Simulation summary

| Formula | System | Functional | Remark | Result |
|---|---|---|---|---|
| bare TaN(100), cubic phase, distorted | reaction Hf(NMe2)4 → C8H23HfN4* + H* (by C-H scission, on the surface's metal atoms; Hf(NMe2)4 = tetrakis(dimethylamido)hafnium), surface cell area 1.54 nm², p = 10 Pa | transition-state theory on optB88-vdW//r²SCAN+rVV10 | r2SCAN+rVV10 missed its lab check on sticking probabilities; a structure isn't fully relaxed; its electronic state is in doubt; the ideal slab's distortion is peculiar to this cell | lg(k_rev/s⁻¹), T = 250 °C 2.4; log10 of the reaction probability at 250 °C 0.0 |
| bare ruthenium(0001) | reaction CH3S* + H2O → MeSH + OH* at a full inhibitor layer of methanethiol (bound by MeSH → CH3S* + ½ H2; 6.3 per nm²), surface cell area 1.57 nm², p = 10 Pa | transition-state theory on rev-vdW-DF2//r²SCAN+rVV10 | r2SCAN+rVV10 missed its lab check on layers' densities and losses | Ea for desorption of the gaseous product (Arrhenius, 250 °C) 0.93 eV; 250 °C desorption rate constant of the gaseous product, as log10(k/s⁻¹) 8.4 |
| amorphous HfO2 with 6.7 OH per nm² | reaction [C6H6N]* + InMe3 → Me* + [C6H6N]InMe2 (InMe3 = trimethylindium) at a full inhibitor layer of aniline (bound by aniline + OH* → C6H6N* + H2O; 4.2 per nm²), 1.19 nm² cell, gas at 10 Pa | transition-state theory on rev-vdW-DF2//r²SCAN+rVV10 | not checked against measurements; one patch of a glass that a learned potential made; with estimated vibrations | decadic logarithm of the rate coefficient in s⁻¹ for reaction out of the adsorbed state at 250 °C -7.4 |
| OH-terminated amorphous SiO₂ (4.1 OH nm⁻²) | trimethylgallium adsorbed on a full inhibitor layer of (dimethylamino)trimethylsilane (bound by SiMe3(NMe2) + H* → SiC3H9* + C2H7N; 2.8 per nm²), 1.45 nm² supercell | r²SCAN+rVV10 | one patch of a glass that a learned potential made; the slab has a lower form | shortest distance from the molecule's Ga to the surface's O 3.23 Å; Δz of the precursor's Ga from the undisturbed layer's top heavy atom, positive above it -0.5 Å; net Bader charge on the adsorbed molecule 0.01 e |
| bare TiN(100) surface | reaction [CH3S]* + Mo(CO)6 → [CH3S]Mo(CO)5* + CO at a full inhibitor layer of methanethiol (bound by MeSH → CH3S* + ½ H2; 6.2 per nm²), less one molecule per cell,, 1.78 nm² supercell | rev-vdW-DF2//r²SCAN+rVV10 | not checked against measurements | saddle-point energy relative to the isolated reactants 1.30 eV; transition-state energy relative to the adsorbed state 1.61 eV; energy of the adsorbed products relative to the separated reactants 0.86 eV; E(separated products) − E(separated reactants) 0.87 eV |
| bare Mo(110) versus amorphous HfO2 with 6.7 F per nm² | initial uptake of MoO2Cl2 with no inhibitor, precursor at 10 Pa | transition-state theory on r²SCAN+rVV10 (no better than guessing on published processes) | this method missed its lab check on sticking probabilities; first steps on ideal surfaces, not a film's selectivity; one patch of a glass that a learned potential made; the limits are for a further step that takes 1 s or no time; the slab has a lower form; this approach missed its lab check on selectivity; uptake on Mo(110) may be too high | lower bound on log10[r(Mo(110))/r(fluorinated HfO₂)] at 400 °C 0.0; lower bound on log10[r(Mo(110))/r(fluorinated HfO₂)] at 550 °C 0.3; upper-bound log10 uptake-rate ratio, Mo(110) to fluorinated HfO₂, at 400 °C 3.5; upper-bound log10 uptake-rate ratio, Mo(110) to fluorinated HfO₂, at 550 °C 6.0 |
| bare copper(111) | reaction [C2H3O2]* + HfCpCl3 → Cl* + [C2H3O2]Hf(C5H5)Cl2* (HfCpCl3 = trichloro(cyclopentadienyl)hafnium) at a full inhibitor layer of acetic acid (bound by AcOH → C2H3O2* + ½ H2; 6.7 per nm²), surface cell area 1.48 nm², p = 10 Pa | transition-state theory on optB88-vdW//r²SCAN+rVV10 | not checked against measurements; the product can fall back, so it assumes a further step that takes 1 s; with estimated vibrations | common logarithm of the net per-site reaction rate in s⁻¹ at 150 °C, competition from other reactions ignored -7.7; common logarithm of the net per-site reaction rate in s⁻¹ at 250 °C, competition from other reactions ignored -6.6; common logarithm of the net per-site reaction rate in s⁻¹ at 350 °C, competition from other reactions ignored -7.2 |
| amorphous WO3 with 4.1 OH per nm² (a model of tungsten's native oxide), carrying the product of O-H* + RuCpEt(CO)2 → O-Ru(C5H5)(CO)2* + C2H6 | H2 adsorbed, 1.46 nm² supercell | optB88-vdW//r²SCAN+rVV10 | not checked against measurements; one patch of a glass that a learned potential made; the precursor's own reaction is doubtful | E_ads of the molecule (negative = bound) -0.12 eV |
| bare W(110) | inhibitor layer of pinacolborane (bound by HBpin → BC6H12O2* + ½ H2), 1.48 nm² cell | rev-vdW-DF2//r²SCAN+rVV10 | r2SCAN+rVV10 missed its lab check on layers' densities and losses | θ_sat, until sites run out or further molecules gain over 1.6 eV less than the first 2.7 molecules per nm² |
| Si(100)-(2×1) with H-Si-Si-H surface dimers (one H per dimer atom) | reaction Si-H* + MoO2(acac)2 → Si-(MoO2(acac)2·H)* (MoO2(acac)2 = bis(acetylacetonato)dioxomolybdenum), surface cell area 2.36 nm², p = 10 Pa | transition-state theory on rev-vdW-DF2//r²SCAN+rVV10 | this method missed its lab check on sticking probabilities; a spin crossing wasn't calculated; the path was followed in a higher electronic state | common logarithm of the net per-site reaction rate in s⁻¹ at 150 °C, competition from other reactions ignored -4.5; common logarithm of the net per-site reaction rate in s⁻¹ at 250 °C, competition from other reactions ignored -4.5; common logarithm of the net per-site reaction rate in s⁻¹ at 350 °C, competition from other reactions ignored -5.8; common logarithm of the net per-site reaction rate in s⁻¹ at 450 °C, competition from other reactions ignored -6.9 |
| Ge(100)-(2×1) with H-Ge-Ge-H surface dimers (one H per dimer atom) | reaction Ge-H* + SiHCl3 → Ge-SiHCl2* + HCl, 1.28 nm² supercell | r²SCAN+rVV10 | - | H–Cl separation at the saddle point for the bond that forms 1.89 Å; Si–Ge separation at the saddle point for the bond that forms 2.78 Å; dTS(Ge–H) of the bond cleaved in the reaction 1.85 Å; dTS(Si–Cl) of the bond cleaved in the reaction 2.87 Å; lower bound on the saddle-point imaginary frequency 556 cm⁻¹ |
| amorphous Si3N4 with 4.3 F and 4.3 NH per nm² | tetrakis(ethylmethylamido)hafnium adsorbed, 1.16 nm² cell | r²SCAN+rVV10 | crowded by its periodic images; one patch of a glass that a learned potential made; the slab has a lower form | shortest distance from the molecule's N to the surface's Si 1.94 Å; shortest distance from the molecule's Hf to the surface's N 2.36 Å; percentage elongation of the most stretched Hf-N bond of the adsorbate 16 %; net Bader charge on the adsorbed molecule 0.04 e |
| amorphous MoO3 with 4.1 OH per nm² (a model of molybdenum's native oxide) | reaction MoCl5 → MoCl4* + Cl* at a full inhibitor layer of acetic acid (bound by AcOH + OH* → C2H3O2* + H2O; 4.1 per nm²), less one molecule per cell,, 1.46 nm² cell | r²SCAN+rVV10 | not checked against measurements; a structure isn't fully relaxed; from a constrained structure, not a true saddle; may be too low, as electrons probably enter the slab's coarsely sampled conduction band; one patch of a glass that a learned potential made; the reference layer relaxed to a lower form | saddle-point energy relative to the isolated reactants -0.72 eV; ΔETS, inhibited minus uninhibited surface, each at its best site 0.06 eV |
| amorphous TiO₂ at an OH density of 4.1 per nm² on which Mo(cht)(CO)₃ has bound as O-Mo(CO)₃(cht·H)* by taking H from a surface O-H* | reaction Mo(CO)3(cht·H)* + H2 → MoH(CO)3(cht·H)* + H* (with that H on an atom that held the fragment), 1.46 nm² supercell | optB88-vdW//r²SCAN+rVV10 | not checked against measurements; a higher saddle may lie on the way; one patch of a glass that a learned potential made | transition-state energy relative to the adsorbed state 1.13 eV; saddle-point energy relative to the isolated reactants 1.01 eV |
| Co(0001) precovered with one monolayer of H in threefold fcc hollows | reaction MoO2Cl2 → MoOCl2* + O*, 0.84 nm² supercell | RPBE//r²SCAN+rVV10 | not checked against measurements | energy of the adsorbed products relative to the separated reactants 3.47 eV |
| hydroxylated (0001) surface of wurtzite ZnO with 5.6 bridging OH groups per nm² | tricarbonyl(trimethylenemethane)ruthenium adsorbed on a full inhibitor layer of (dimethylamino)trimethylsilane (bound by SiMe3(NMe2) + H* → SiC3H9* + C2H7N; 2.8 per nm²), less one molecule per cell,, 1.44 nm² supercell | HSE06-D3(BJ)//r²SCAN+rVV10 | not checked against measurements; the polar slab has an unscreened field | E_ads of the molecule (negative = bound) -0.86 eV |